ScWB4 (space group Pbam), interstitial H by r2SCAN -> volume that one added H atom takes up 2.0 Å³, change of the cell's net moment with one H atom added 0.00 μB